Crystal; Symmetry; System; Method; Remark; Result
Na6U2Mo4O21; No. 2; -; r²SCAN; -; "density 4.75 g/cm³; energy above competing phases -7 meV/atom; cohesive energy 5.50 eV/atom"
niccolite (NiAs); -; (11-20) facet, spin polarisation off; PBEsol; -; surface energy 1.04 J/m2
TaWSi; No. 62; -; r²SCAN; -; bulk modulus 253 GPa
AgHgBr3; No. 12; (041) facet; r2SCAN+D4; perhaps lowered by a distortion; surface energy 0.16 J/m2
Mg7Tl5; No. 12; (001) facet; r2SCAN+rVV10; -; surface energy 0.56 J/m2
SbAs3Te6; No. 11; -; r²SCAN; -; electronic permittivity by r2SCAN 24.86
Ag2GeTeO6; No. 146; -; DD-r2SCANH with spin-orbit coupling; -; calculated band gap 2.84 eV
SrPd7Se16O40; P-1; -; HSE06+D3; -; magnetic moment 0.00 μB/atom
Nb3Tc; No. 123; -; r²SCAN; -; magnetic moment 0.00 μB/atom
Zn2SiS4; I-4; -; a fit to the RPA's screening (on r2SCAN's bands); -; inverse range of the screening 1.30 Å⁻¹
ordered CdSe0.75S0.25; No. 25; -; G0W0 with spin-orbit coupling; -; calculated band gap 1.73 eV
Li2CuO2; No. 71; (011) facet; r²SCAN; -; surface energy 0.63 J/m2
Ca2RhZn3; R-3m; (01-12) surface; r²SCAN; -; work function 2.97 eV
In2AsP; I-42d; (101) surface; r2SCAN+rVV10; -; surface energy 0.97 J/m2
V6CrGa; No. 139; -; r²SCAN; -; "shear modulus 74 GPa; Young's modulus 198 GPa"
USb2O6; No. 12; -; DD-RSH-CAM with spin-orbit coupling; -; calculated band gap 3.46 eV